DFT results

Formula & Symmetry & Case & Theory & Remark & Result \\
\hline
Ga$_{1.5}$Ag$_{0.5}$O$_{3}$ & C2/m & disordered solid solution & DFT (r2SCAN) & The cell didn't keep the structure that is given, since its atoms moved up to 0.9 Å from their sites, so its values are those of a distorted form & average length of the gallium–oxygen bonds in this structure 1.95 Å; average length of the silver–oxygen bonds in this structure 2.15 Å \\
Pb$_{0.733}$Sc$_{0.267}$S & Fm-3m & disordered solid solution & r²SCAN+rVV10 & The cell didn't keep the structure that is given, since its atoms moved up to 1.2 Å from their sites and it was strained by 10%, so its values are those of a distorted form & average length of the lead–sulfur bonds in this structure 3.13 Å; average length of the scandium–sulfur bonds in this structure 2.65 Å \\
SnO$_{1.5}$S$_{0.5}$ & P4$_{2}$/mnm & disordered solid solution & DFT (r2SCAN) & The cell didn't keep the structure that is given, since its atoms moved up to 1.2 Å from their sites, so its values are those of a distorted form & average length of the tin–oxygen bonds in this structure 2.14 Å; average length of the tin–sulfur bonds in this structure 2.48 Å \\
Pb0.733Cu0.267S & Fm-3m & random alloy & r²SCAN+rVV10 & The cell didn't keep the structure that is given, since its atoms moved up to 1.3 Å from their sites, so its values are those of a distorted form & average length of the lead–sulfur bonds in this structure 2.97 Å; average length of the copper–sulfur bonds in this structure 2.81 Å \\
Ba$_{0.5}$Sr$_{1.5}$ZnWO$_{6}$ & Fm-3m & disordered solid solution & DFT (r2SCAN) & The cell didn't keep the structure that is given, since the atoms of one kind of site moved 0.25 Å together, so its values are those of a distorted form & average length of the barium–oxygen bonds in this structure 2.86 Å; average length of the strontium–oxygen bonds in this structure 2.82 Å \\
Sr$_{0.25}$Ba$_{0.75}$Bi$_{2}$Ta$_{2}$O$_{9}$ & I4/mmm & disordered solid solution & DFT (r2SCAN) & The cell didn't keep the structure that is given, since the atoms of one kind of site moved 0.51 Å together, so its values are those of a distorted form & average length of the strontium–oxygen bonds in this structure 2.77 Å; average length of the barium–oxygen bonds in this structure 2.81 Å \\
Lu$_{2}$Ru$_{0.25}$Ti$_{1.75}$O$_{7}$ & Fd-3m & disordered solid solution & DFT (r2SCAN) & The cell didn't keep the structure that is given, since the atoms of one kind of site moved 0.18 Å together, so its values are those of a distorted form & average length of the ruthenium–oxygen bonds in this structure 1.99 Å; average length of the titanium–oxygen bonds in this structure 1.95 Å \\
Mg$_{0.625}$Cu$_{0.375}$O & Fm-3m & disordered solid solution & DFT (r2SCAN) & The cell didn't keep the structure that is given, since it was strained by 5%, so its values are those of a distorted form & average length of the magnesium–oxygen bonds in this structure 2.11 Å; average length of the copper–oxygen bonds in this structure 2.14 Å \\